1. Li4NCl (R-3m), under biaxial strain of -2% in the (0001) plane: GGA-PBE average volume per atom 12.4 Å³ per atom